Simulation summary

Li2SiS3 in Cc; r2SCAN+rVV10; D_calc 1.99 g/cm³; E_coh per atom 4.09 eV/atom; vs observed: Li2SiS3 (equilibrium orthorhombic, Cmc21): density = 1.97 g/cm³ (calculated from lattice parameters)